LiIr (P-6m2), cell and coordinates from the r²SCAN meta-GGA by LAK + Boltzmann transport with a constant mean free path (remark: not checked against measurements) -> relative resistivity change in a transverse magnetic field (orbital effect, averaged over three axes, B times mean free path of 100 T nm) 0.34 %, relative resistivity change in a transverse magnetic field (orbital effect, averaged over three axes, B times mean free path of 1000 T nm) 14 %, three-axis-averaged longitudinal orbital magnetoresistance at Bλ = 100 T·nm 0.17 %, three-axis-averaged longitudinal orbital magnetoresistance at Bλ = 1000 T·nm 1.2 %
oxygen-vacancy–hydrogen complex near the interface of an amorphous Al2O3 film on amorphous InGa3Zn2O8, 1.2 Å into the a-Al2O3 from interface 1 by r2SCAN (remark: one site in one model; not checked against measurements) -> detachment energy of hydrogen as a free atom, with the charge state staying at 0 1.50 eV
Mo(110) (clean surface), Mo(CO)6 adsorbed on a full inhibitor layer of butyl(dimethylamino)dimethylsilane (bound by SiMe2(nBu)(NMe2) → SiC8H20N* + ½ H2; 2.0 per nm²), less one molecule per cell,, 1.54 nm² surface unit cell by r²SCAN+rVV10 (remark: not checked against measurements) -> energy of molecular adsorption, with negative values meaning bound -0.53 eV
wurtzite AlN co-doped with Ca (8.33% of cation sites) and Zr (8.33% of cation sites), (0001) film, 0% epitaxial strain, one Al40Ca4Zr4N48 SQS supercell, single-domain state by PBEsol (remark: not checked against measurements) -> piezoelectric coefficient e33 1.84 C m⁻², piezoelectric coefficient e31 -0.69 C m⁻², piezoelectric coefficient e15 -0.38 C m⁻², thin-film piezoelectric stress constant e31,f (clamped) -1.50 C m⁻²
cluster of 3 In atoms on α-cristobalite SiO2(101) with 4.9 surface F per nm², most stable cluster geometry obtained, surface reaction not included by r²SCAN+rVV10 (remark: this method missed its lab check; rests on an intact structure that is metastable against reacting with the surface) -> island binding energy per atom with respect to well-separated adatoms (> 0 if bound) 0.89 eV, binding energy of one atom to the rest of the adsorbed cluster, relative to an isolated adatom (positive if bound) 1.49 eV, cluster binding energy per atom with respect to atoms in vacuum (> 0 if bound) 1.18 eV
amorphous 1:2:1 indium-gallium-zinc oxide, H atom (of a hydroxyl; nearest O at 0.977 and 1.90 Å; its O has In at 2.21 Å (which has 6 O), In at 2.25 Å (5 O)) at interstitial H (charge +1; as a hydroxyl; nearest metals Ga at 2.4 Å, In at 2.6 Å, In at 2.7 Å, In at 2.9 Å and In at 3.0 Å) by LAK on r²SCAN geometries (remark: such values missed their lab check, which had only other elements; a learned potential made the glass) -> ²H QCC (C_Q) 0.253 MHz, asymmetry parameter of the nuclear quadrupole interaction 0.07
clean (100) surface of silicon with p(2×2) ordering of buckled dimers, C atom (bonded to H and 2 C) of intact adsorbed acetylacetone (enol), adsorption density 0.85 nm⁻² by PBEsol ΔSCF on r²SCAN+rVV10 geometries (remark: at best metastable, as a reacted form is lower) -> C 1s core ionization energy (relative to the vacuum level of the surface with no adsorbate, calibrated using one experimental peak) 289.07 eV
intermediate minimum on the reaction profile for Ge–Si scission by HF2⁻ in the water-solvated SiGe model cluster GeH(OH)2-SiH3, 3 further explicit waters, etchant at 1 mol/L, direct path with no adduct; at this point: with the bond broken and a new group on the center by ωB97M-V/SMD//B3LYP-D4 -> IAO charge on the central Ge atom 1.54 e, leaving Si atom charge (IAO) -0.25 e, Ge–F Wiberg index for the newly created bond 0.60
CuAl2(001) (θ phase, Al termination) with B on one top-plane Al site, off-site relaxation of B by BEEF-vdW on rescaled rev-vdW-DF2 geometries (remark: the same calculation in rev-vdW-DF2 missed its lab check on pure metals; reference state: run without spin, though it may be magnetic) -> energy of the impurity at this site relative to the same kind of site 4.7 Å deep (negative means more stable here) -0.71 eV
Cl⁻ + SiCl2Br⁺ ion-pair channel of gas-phase SiCl3Br under electron impact by B2GP-PLYP-D3(BJ)//ωB97X-D3(BJ) (remark: not checked against measurements) -> thermochemical threshold at 0 K 8.76 eV
polar o-phase (Pca21) Hf0.5Zr0.5O2 (011) film with 8 layers of metal ions and vacuum on both sides, c is the polar axis, cation planes alternate between Hf and Zr, per 1×2 cell of 75 Å²: 1 × F⁻ addition on the positive surface, 1 × O-to-F exchange on the negative surface by LDA on r²SCAN+rVV10 geometries (remark: not checked against measurements; includes the effect of the field from its faces' net charge; rough, as the bare film leaves this phase) -> energy change relative to the clean slab per surface charge pair added, with HF uptake and H2O release (negative if favourable) -1.024 eV
a shorted capacitor of polar (Pca21) Hf0.5Zr0.5O2 (001) between Ti-ended TiN(111) electrodes, 8 cation planes thick, ordered alloy, rock-salt TiN strained to fit the film, abrupt single-domain model, polarization counted from cubic fluorite, with 1/2 N added for each outermost cation at its top interface, polarized away from the top interface, at the interface that the polarization points toward by r²SCAN+rVV10 (remark: not checked against measurements; the film became distorted at an interface; the film reconstructed here) -> surface density of contacts between the film's O and the electrode's Ti 22.7 per nm², length of the shortest contact between oxygen in the film and titanium in the electrode 2.08 angstrom, average contact length d_avg from oxygen in the film to titanium in the electrode 2.18 angstrom, surface density of contacts between the film's Hf and the electrode's Ti 12.6 per nm², length of the shortest contact between hafnium in the film and titanium in the electrode 2.87 angstrom, average contact length d_avg from hafnium in the film to titanium in the electrode 3.27 angstrom
InGaZnO4 (amorphous, low density, 5.53 g/cm³), interstitial H (charge 0; as H on metal; nearest metals Zn at 1.8 Å, Zn at 1.8 Å, Zn at 2.8 Å, Ga at 3.1 Å and Ga at 3.1 Å) by LAK on r²SCAN geometries (remark: not checked against measurements; a learned potential made the glass; the structure isn't a minimum in HSE06; this form is never the stable one in HSE06) -> standard deviation of the complete electron paramagnetic resonance line shape from hyperfine coupling to indium, gallium and hydrogen nuclei 12.7 mT, overall ESR hyperfine broadening from In, Ga and H nuclei (standard deviation σ, single dominant nucleus excluded) 3.9 mT, participation ratio P of the spin distribution (~170-atom cell, whole cell = 1) 0.040
AlH(CH2CHCH2) on Al/Rh-terminated RhAl(110) by optB88-vdW//rev-vdW-DF2 (remark: the same calculation in rev-vdW-DF2 missed its lab check) -> formation energy, ΔE_form, using solid Al, CH4 gas and H2 gas as references 1.13 eV
gas-phase reaction B(NMe2)(OiPr)2 → B(OiPr)2 + NMe2 by ωB97M(2)//PBE0-D3(BJ) (remark: not checked against measurements) -> bond dissociation enthalpy at 298 K 478.1 kJ mol⁻¹
bixbyite In2O3 (Ia-3), N on O's site next to Si on In's site, charge 0, on the In site with 6 O at 2.13 to 2.23 Å, atom: O with 1 Si at 1.72 Å and 3 In at 2.39 to 2.47 Å, 1.7 Å from the defect by r2SCAN -> net Bader charge on O in the ground state -1.49 e, defect-induced change in the Bader charge on oxygen -0.20 e
splitting of chemisorbed W(OH) into a tungsten adatom and adsorbed OH on W(110) by r²SCAN+rVV10//rev-vdW-DF2 (remark: the same calculation in rev-vdW-DF2 missed its lab check) -> forward barrier E_a,fwd, referenced to the adsorbed reactant 0.98 eV
amorphous indium-gallium-zinc oxide with a cation ratio of In:Ga:Zn = 2:1:1 by r2SCAN (remark: a learned potential made the glass) -> fraction of O atoms with coordination number 2 0 %, fraction of O atoms with coordination number 3 46 %, fraction of O atoms with coordination number 4 54 %, fraction of O atoms with coordination number 5 1 %
(111) surface of germanium with every outermost atom terminated by a single hydrogen atom, etch step (*Ge)SiH2F + H(g) → *Ge• + SiH3F(g) (H• breaking the last Si-Ge back bond, from the Si side), 1.25 nm² supercell by HSE06-D3(BJ)//r²SCAN+rVV10 with a ωB97M-V cluster correction (remark: not checked against measurements) -> adsorption energy E_ads before reaction (negative = exothermic) 0.08 eV, E(separated products) − E(separated reactants) -1.20 eV, energy change on forming the adsorbed products from the separated reactants -1.45 eV, desorption energy of the gas-phase product 0.25 eV
Ru(0001) (clean surface), reaction RuO4 → RuO3* + O* at a full inhibitor layer of bis(dimethylamino)dimethylsilane (bound by SiMe2(NMe2)2 → SiC6H17N2* + ½ H2; 1.9 per nm²), less one molecule per cell,, 1.57 nm² surface unit cell by optB88-vdW//r²SCAN+rVV10 (remark: not checked against measurements; its electronic state is in doubt) -> reaction energy from the separated reactants to the adsorbed products -5.16 eV
adsorbate-free Pt(111), one impact of a neutral 6.8 eV Xe atom, angle to normal: 45°, impact parameters: 1.30 Å and 0.93 Å (two top-layer Pt atoms), slab temperature: 0 K, time: at max. force on projectile by r²SCAN molecular dynamics (remark: one trajectory, not a mean) -> net force on the projectile 10.1 eV/Å, separation between the projectile and its nearest Pt neighbour 2.20 angstrom, projectile depth below the topmost host atom (negative if above) -1.82 angstrom, kinetic energy (KE) of the impinging particle 3.04 eV
isolated neutral Na–Na diatomic system, different orbitals for different spins, lowest state found by scalar-relativistic r²SCAN -> 2M_S at R = 0.125 Å 2, 2M_S at R = 0.15 Å 2, 2M_S at R = 0.2 Å 2, 2M_S at R = 0.25 Å 2, 2M_S at R = 0.3 Å 2, 2M_S at R = 0.35 Å 2
gaseous SbO2Br, name: bromodioxoantimony by PBE0-D3(BJ)//ωB97X-D3(BJ) (remark: not checked against measurements) -> vertical IE 11.04 eV, first adiabatic ionization energy 10.56 eV, VEA 2.10 eV, adiabatic electron affinity 3.48 eV, E(neutral) − E(anion) at the anion's equilibrium geometry 4.12 eV
HF-induced Si–Si bond scission in the silicon model cluster SiHF2–SiH3 in the aqueous phase, 3 additional explicit water molecules, 1 M etchant, associative mechanism by DLPNO-CCSD(T)/CBS//B3LYP-D4 plus ωB97M-V/SMD solvation (remark: this method missed its lab check) -> free energy of activation ΔG_act (25 °C, max. rise from reactants or any prior minimum) 86.0 kJ mol⁻¹, lg(k/s⁻¹) per bond from Eyring theory at 25 °C and c(etchant) = 1 mol/L -2.3
gas-phase dissociation SiMe2(SMe)⁺ → SiMe2⁺ + SMe by ωB97M-V//ωB97X-D3(BJ) (remark: not checked against measurements) -> 0 K dissociation energy 4.40 eV
gas-phase reaction Nb(CH3)3Cl2 → Nb(CH3)3Cl + Cl by CCSD(T)//PBE0-D3(BJ) (remark: not checked against measurements) -> Δ_rH(298 K) 374.8 kJ mol⁻¹
substitutional carbon (C_O) with additional fluorine near the a-Al2O3/a-InGaZnO4 heterointerface, 1.2 Å into the a-InGaZnO4 from interface 1 by HISS (remark: one site in one model; a metastable level in HSE06; the glass itself may hold the carrier; includes a wider rearrangement of the stack; the same calculation in HSE06 missed its lab check) -> defect level (+2/+1) above E_V of a-InGaZnO4 3.32 eV
non-crystalline Ta3N5, reaction Ta-N + HF → Ta-F + H-N of one molecule with one Ta-N bond, one bond selected for low E_TS, r = 2.08 Å, CN(attacked Ta) = 6 N, CN(leaving N) = 3 Ta, θ(Ta–N–Ta) = 90° and 100° relative to the bond by rev-vdW-DF2 on r²SCAN+rVV10 geometries (remark: the same calculation in r2SCAN+rVV10 missed its lab check on reaction energies; a learned potential made the glass; the search is unsure in glasses with a metal; the molecule falls apart with no barrier; the attacked bond doesn't fully break) -> overall reaction energy from the free gas molecule and guest-free glass to the product (negative if downhill) -1.09 eV
gas-phase dissociative ionization e⁻ + GeMe(SiH3) → GeMe + SiH3⁺ + 2 e⁻ by CCSD(T)//ωB97X-D3(BJ) (remark: not checked against measurements) -> thermochemical threshold at 0 K 10.49 eV
organosilicate glass (SiCOH) with one methyl group to three Si (modelled as Si30C10O55H30), one Xe atom, at one cell's lowest site, centred 3.11 Å from the nearest atom of the undisturbed glass, closest contact Xe to H 3.24 Å by PBE0-D3(BJ) on r²SCAN+rVV10 geometries (remark: not checked against measurements; the glass is a bond-switching model) -> insertion energy (from the gas phase, negative when bound) -0.45 eV
the reaction CH3CH(CH3)O* → CH3CHCH3* + O* on Al-terminated Al3Ti(110) by optB88-vdW//rev-vdW-DF2 (remark: not checked against measurements) -> reaction energy E_rxn, non-interacting separate adsorbates -0.78 eV
the reaction CHCHCHCHCHCH* → CHCHCHCHCHC* + H* on Al-terminated γ-TiAl(110) by RPBE//rev-vdW-DF2 (remark: not checked against measurements) -> reaction energy E_rxn, non-interacting separate adsorbates -0.53 eV